Computed values

According to r2SCAN meta-GGA, La2Rh4PtSb3 (P-4m2) has a density of states at the Fermi energy including spin-orbit interaction of 0.54 per eV per atom.
At the r2SCAN meta-GGA level, V$_{12}$Rh$_3$Ir (Pmmm) shows a density of states at the Fermi energy including spin-orbit interaction of 0.50 per eV per atom and a cohesive energy with SOC of 5.28 eV/atom.
According to r2SCAN meta-GGA, NiPt2 (Immm) has a density of states at the Fermi energy including spin-orbit interaction of 1.05 per eV per atom and a cohesive energy with SOC of 5.01 eV/atom.
At the r2SCAN meta-GGA level, Au7GeBi2 (P-4m2) shows a density of states at the Fermi energy including spin-orbit interaction of 0.42 per eV per atom.
According to r²SCAN+rVV10, AuNb$_2$Se$_4$ (P3m1) has a density of states at the Fermi energy including spin-orbit interaction of 0.48 per eV per atom.
According to r²SCAN+rVV10, Nb$_2$RhTe$_6$ (C2/m) has a density of states at the Fermi energy including spin-orbit interaction of 0.46 per eV per atom.
According to r2SCAN meta-GGA, MnCoIrSn (F$\bar{4}$3m) has a density of states at the Fermi energy including spin-orbit interaction of 0.30 per eV per atom.
According to r²SCAN+rVV10, RbAuScTe$_3$ (P2$_1$/m) has a density of states at the Fermi energy including spin-orbit interaction of 0.31 per eV per atom.
According to r²SCAN+rVV10, CoVTe4 (P2/m) has a density of states at the Fermi energy including spin-orbit interaction of 0.64 per eV per atom.
According to r2SCAN meta-GGA, BaCaSn6 (P-6m2) has a density of states at the Fermi energy including spin-orbit interaction of 0.38 per eV per atom.
According to r2SCAN meta-GGA, Rh$_3$AuAl$_4$ (P4/mmm) has a density of states at the Fermi energy including spin-orbit interaction of 0.24 per eV per atom.
According to r2SCAN meta-GGA, NiIrGa$_2$ (P4/mmm) has a density of states at the Fermi energy including spin-orbit interaction of 0.36 per eV per atom.
At the r2SCAN meta-GGA level, La$_5$In$_2$Sn$_2$ (Cmce) shows a density of states at the Fermi energy including spin-orbit interaction of 0.90 per eV per atom.
At the r2SCAN meta-GGA level, KHgPd$_2$F$_8$ (P$\bar{1}$) shows a density of states at the Fermi energy including spin-orbit interaction of 0.20 per eV per atom.
At the r2SCAN meta-GGA level, HfPd$_3$ (Pm$\bar{3}$m) shows a density of states at the Fermi energy including spin-orbit interaction of 0.13 per eV per atom.
At the r2SCAN meta-GGA level, TaRh$_2$Zn (Fm$\bar{3}$m) shows a density of states at the Fermi energy including spin-orbit interaction of 0.74 per eV per atom and a cohesive energy with SOC of 5.48 eV/atom.
At the r2SCAN meta-GGA level, NiRh$_9$Pt$_2$ (P4/mmm) shows a density of states at the Fermi energy including spin-orbit interaction of 1.23 per eV per atom and a cohesive energy with SOC of 5.18 eV/atom.
According to r²SCAN+U, V$_5$P$_6$O$_{24}$Te (P1) has a density of states at the Fermi energy including spin-orbit interaction of 0.24 per eV per atom.
At the r2SCAN meta-GGA level, TlAgF3 (Pm-3m) shows a density of states at the Fermi energy including spin-orbit interaction of 0.28 per eV per atom.
According to r2SCAN meta-GGA, UCTe (P4/nmm) has a density of states at the Fermi energy including spin-orbit interaction of 0.06 per eV per atom.
According to r²SCAN+rVV10, InSnSb (P6$_3$mc) has a density of states at the Fermi energy including spin-orbit interaction of 0.37 per eV per atom.
According to r2SCAN meta-GGA, HfZr$_5$Ru$_4$ (P4/mmm) has a density of states at the Fermi energy including spin-orbit interaction of 0.44 per eV per atom and a cohesive energy with SOC of 6.40 eV/atom.
According to r²SCAN+rVV10, MgCuSn$_2$As$_4$ (I$\bar{4}$) has a density of states at the Fermi energy including spin-orbit interaction of 0.43 per eV per atom.
At the r2SCAN meta-GGA level, Li$_4$Ir$_2$GaSi (P$\bar{4}$m2) shows a density of states at the Fermi energy including spin-orbit interaction of 0.29 per eV per atom.